DFT results

1. bilayer of HfSSe (Se-Hf-S from the bottom) on HfSSe (S-Hf-Se from the bottom) sliding from AbC AbC to AbC BcA stacking, stacking notation starts at the bottom, capitals mark anions: rev-vdW-DF2 (remark: not checked against measurements; sensitive to the choice of valence shells) E_bind in the AbC AbC stacking 20.03 meV/Å^2, sliding barrier relative to AbC AbC stacking 32.63 meV per unit cell, ΔEb/A for sliding out of AbC AbC stacking 2.790 meV/Å^2, energy barrier for sliding out of AbC BcA stacking 3.67 meV per unit cell, ideal interlayer shear strength for sliding from AbC AbC stacking 528 MPa